Compound, Symmetry, Theory, Result
SrAl2Se4, Cccm, r2SCAN+rVV10 shifted to the HSE06 gap, refractive index na at 589 nm 2.44; refractive index nb at 589 nm 2.33; refractive index for 589 nm light polarised parallel to the c-axis 2.33
Ag2BeGeSe4, I-4, DFT-r2SCAN, me* (∥ ab) 0.16 mₑ; electron effective mass along c 0.15 mₑ
SrCa2Mg2, P4/mbm, DFT-r2SCAN, unscreened Drude plasma energy 3.43 eV; minimum unscreened plasma energy over polarizations 3.02 eV; lowest-energy plasmon 9.17 eV; −ε1/ε2 at 633 nm 0.84; opaque-surface solar absorptance α_sol 31 %; visible transmittance T_vis at a film thickness of 10 nm 48 %
BaCr2S4, Pmmn, r2SCAN shifted to the HSE06 gap, refractive index extrapolated to infinite wavelength 2.59; ε∞ 6.72; index of refraction at 589 nm 2.91; zero-frequency electronic birefringence Δn(0) 0.139; Δn(589 nm) 0.238; photon energy at which the direct absorption coefficient reaches 1 μm⁻¹ 2.53 eV
V6MoFe, Cmmm, DFT-r2SCAN, paramagnetic Curie–Weiss temperature -622 K
Rb2InMoF6, Fm-3m, r2SCAN+U, critical temperature for antiferromagnetic order 1.2 K; mean-field critical temperature 1.6 K; paramagnetic Curie–Weiss temperature -2.7 K; bandwidth of spin-wave excitations 0.37 meV
Eu2Ti2O7, Fd-3m, DFT-HSE06, calculated band gap 3.14 eV
Tl3ScPu3S8, R-3m, r2SCAN+rVV10, average Bader charge of Tl 0.63 e; average Bader charge of Sc 1.88 e; average Bader charge of Pu 1.87 e; average Bader charge of S -1.17 e